Calculated properties

1. TiN (Fm-3m), ordered alloy with B on 1 of 8 N sites, neutral Ti8N7B cell of symmetry Fm-3m: r2SCAN meta-GGA (remark: good to about 1 Å³) volume difference from the pure host crystal per boron atom 3.2 Å^3